Simulation summary

zinc-blende indium antimonide, antimony-site arsenic (As_Sb), 1 in 16 / SevenNet-l3i5 (machine-learned potential) / substitution energy: -0.23 eV
OsPtO4 in Cmmm, (010) surface, 6.4 Å film / PBE / average nearest-neighbour interatomic distance: 1.994 Å / z_max − z_min of the slab's atomic positions: 6.821 Å / minimum nearest-neighbour distance: 1.982 Å
triclinic ordered Hg₀.₂₅Mg₀.₁₂₅Zn₀.₆₂₅S₀.₅Te₀.₅ in P1 / MACE-MPA-0+D3(BJ) (machine-learned potential) / isotropic aggregate VS: 1.578 km s⁻¹ / Debye temperature from elastic constants: 179.8 K
rhombohedral ordered AlSe₀.₅S₀.₅ in R3m, sheet, 3 layers / PBE0@PBE (remark: doubtful) / electron affinity: 3.50 eV
monoclinic GeSi₁₁ in Cm, neutral silicon vacancy (V_Si) (site 11 of 11), 36-atom cell / LDA (remark: doubtful) / total magnetization of the cell: 0.493 μB / max. atomic spin moment ms: 0.266 μB
4H-tin diselenide, sheet, 5 layers / PBE+D3(BJ) (remark: doubtful) / electron affinity: 5.40 eV [experiment: SnSe2 (P-3m1): electron affinity 5.18 eV (n-type)]
cubic gold(I) sulfide in Pn3̄m, neutral gold antisite on the sulfur site (Au_S), 24-atom cell, Au-rich / PBE (remark: doubtful) / energy of formation: 4.05 eV
HfZrN2 in Pmmn, (100) surface, 4.7 Å film / PET-OMAD-S (machine-learned potential) / E_surf: 2.55 J/m^2
cubic InW intermetallic in Pm3̄m / WC / calculated energy gap: 0.00 eV
(111) cubic cobalt surface in Fd3̄m, 9.4 Å film / r2SCAN+rVV10 / N(E) within ~0.2 eV of EF: 0.999 states/eV per atom / spin polarisation near the Fermi level: -71.02 % / max. atomic spin moment ms: 2.069 μB
(112̄0) trigonal ordered Sc₀.₅Al₀.₅N surface in P3m1, 10.0 Å film / PBE (remark: doubtful: it includes the strain energy of another functional's geometry) / E_surf: 1.49 J/m^2
monoclinic Sb₄As₃Br₃ in C2/m, sheet, 2 layers / PBE+D3(BJ) / vacuum work function: 4.87 eV
monoclinic ordered LiGa₀.₅Al₀.₅O₂ in C2/m, gallium-site zinc (Zn_Ga), 1 in 4 / PBEsol / lattice constant a: 9.683 Å / unit-cell edge length b: 2.859 Å / c lattice constant: 4.972 Å / mean distance between the dopant and its 6 nearest neighbours: 2.035 Å / relative change in volume per atom: 0.116 %
tetragonal LiTi₂O₄ (lithium titanium oxide) in I4₁/amd, lithium-site silver (Ag_Li), 1 in 4 / MS2 (remark: doubtful: it includes the strain energy of another functional's geometry) / substitution energy: 4.47 eV
tetragonal ordered Mg₂Si₀.₅Ge₀.₅ in P4/mmm, neutral germanium antisite on the silicon site (Ge_Si), 24-atom cell / LAK / calculated widest DOS gap near the Fermi level EF: 0.685 eV / calculated HOMO-LUMO gap: 0.685 eV
tetragonal TiIrO₄ (titanium iridium oxide) in P4̄2₁m, neutral titanium vacancy (V_Ti), 24-atom cell, from the pure elements / PBEsol / energy of formation: 10.00 eV
tetragonal ScTaFeCo intermetallic in P4mm, neutral scandium vacancy (V_Sc), 32-atom cell / PBE / N(E) within ~0.4 eV of EF: 0.681 states/eV per atom / spin polarisation near the Fermi level: 27.47 % / total magnetization of the cell: 5.984 μB / max. atomic spin moment ms: 0.772 μB
trigonal LaAl₂Ge₂ (lanthanum aluminum germanide) in P3̄m1 / LDA / N(E) within ~0.2 eV of EF: 0.369 states/eV per atom
(112̄0) trigonal ordered In₀.₅Ga₀.₅Sb surface in P3m1, 6.7 Å film / PBE (remark: doubtful: it includes the strain energy of another functional's geometry) / E_surf: 0.35 J/m^2
(001) α-cristobalite silica surface, 5.2 Å film / LDA / E_vac − E_VBM: 8.02 eV [experiment: SiO2 (amorphous): ionisation energy 9.4 eV]
trigonal TiSSe in P3m1, sheet, 1 layer / PBE+D3(BJ) / formation energy per atom: -1.17 eV atom⁻¹
monoclinic CaMgC₂N₄ in C2/m / PBEsol / volume per atom: 12.5 Å3/atom
(010) monoclinic ordered Sc₀.₅In₀.₅N surface in C2/m, 8.1 Å film / HSE06 / E_vac − E_VBM: 4.65 eV
W6Mo in C2/m / PET-MAD-S 1.6 (machine-learned potential) / volume per atom: 15.9 Å3/atom
tetragonal RbMnTe₂ (rubidium manganese telluride) in I4̄m2, (100) slab, 4.3 Å film / AM05 (remark: doubtful: it includes the strain energy of another functional's geometry) / E_surf: 0.35 J/m^2
rhombohedral PtCoO₂ (platinum cobalt oxide) in R3̄m, (112̄0) slab, 4.2 Å film / PBEsol / average nearest-neighbour interatomic distance: 1.863 Å / z_max − z_min of the slab's atomic positions: 2.800 Å / minimum nearest-neighbour distance: 1.819 Å
ZrTa2C3 in P-3m1, neutral Ta vacancy, 24-atom cell, from the pure elements / PET-MAD-S 1.6 (machine-learned potential) / energy of formation: 5.84 eV
(110) cubic gallium antimonide surface, 11.0 Å film / PBE / average nearest-neighbour interatomic distance: 2.676 Å / z_max − z_min of the slab's atomic positions: 9.291 Å / minimum nearest-neighbour distance: 2.657 Å
orthorhombic Ga₂AlAs₃ (gallium aluminum arsenide) in Imm2, (010) slab, 12.2 Å film / vdW-DF-C09 / E_vac − E_VBM: 5.07 eV
HfGa in P-6m2, (11-20) surface, 10.9 Å film / RPBE (remark: doubtful: it includes the strain energy of another functional's geometry) / E_surf: 1.25 J/m^2
BaFe2OS2 in Pmmn, (100) surface, 5.8 Å film / PBEsol / E_surf: 0.45 J/m^2
orthorhombic Ga₈GeAs₇ in Fmm2, close pair / PBEsol / closest separation of the Ge atom pair: 3.888 Å